Calculated properties

formula & system & functional & remark & isotropic hyperfine interaction constant of the ¹⁷O nucleus [MHz] & principal ¹⁷O hyperfine coupling constant of smallest magnitude [MHz] & ¹⁷O hyperfine coupling Ayy (intermediate-magnitude principal value) [MHz] & principal value of A(¹⁷O) with the largest magnitude [MHz] \\
\hline
a-InGaZnO₄ model prepared by cooling at 3 K/ps & O atom (neighbours Ga at 1.99 Å (which has 5 O), Ga at 2.15 Å (6 O), In at 2.22 Å (6 O), In at 2.28 Å (5 O); 2.72 Å from the defect) at an O vacancy (charge +1; the missing O was bonded to 3 In and 1 Zn; nearest metals In at 2.1 Å, Zn at 2.2 Å, In at 2.6 Å, In at 3.1 Å and In at 3.3 Å) & r2SCAN meta-GGA & not checked against measurements; a learned potential made the glass; it may ionize in a larger cell; this form is never the stable one in HSE06 & -56.0 & -51.2 & -51.4 & -65.5 \\